First-principles data

formula	space group	system	theory	remark	result
sinoite (disilicon dinitride oxide)	-	defect pair of H in an interstitial position and an O monovacancy (H$_{i}$–V$_{O}$), charge -2, spin 1/2, about C1 symmetry, nucleus: N with 3 Si at 1.68 to 1.89 Å, 1.89 Å from the atom with the most spin	DD-PBE0 on HSE06 geometries	-	isotropic ¹⁴N hfcc 25.2 MHz; b(¹⁴N) in A∥ = a + 2b 1.88 MHz; e²Qq/h (¹⁴N) -2.04 MHz; net spin within the atom's Voronoi cell 0.050 electrons
beta-silicon nitride	P6$_{3}$/m, hexagonal	N interstitial (N$_{i}$), charge +2, spin 1/2, about Cs symmetry, nucleus: N with 3 Si at 1.68 to 1.76 Å, 3.35 Å from the atom with the most spin, mean of 2 alike	DD-PBE0 on HSE06 geometries	-	isotropic ¹⁴N hfcc 2.97 MHz; b(¹⁴N) in A∥ = a + 2b 1.40 MHz; e²Qq/h (¹⁴N) -2.05 MHz; net spin within the atom's Voronoi cell 0.023 electrons
gallium nitride	-	Ga-site Na (Na$_{Ga}$), charge -1, spin 1/2, about Cs symmetry, nucleus: N with 4 Ga at 1.94 to 1.96 Å, 2.93 Å from the atom with the most spin, mean of 2 alike	PBEsol on HSE06 geometries	-	isotropic ¹⁴N hfcc 2.83 MHz; b(¹⁴N) in A∥ = a + 2b 2.60 MHz; e²Qq/h (¹⁴N) 0.16 MHz; net spin within the atom's Voronoi cell 0.049 electrons
aluminum nitride	-	N-site C (C$_{N}$), charge 0, spin 1/2, about Cs symmetry, nucleus: N with 4 Al at 1.89 to 1.92 Å, 3.08 Å from the atom with the most spin	r2SCAN on HSE06 geometries	in a test radical the isotropic part was over 25% off the all-electron value	isotropic ¹⁴N hfcc 8.94 MHz; b(¹⁴N) in A∥ = a + 2b 3.52 MHz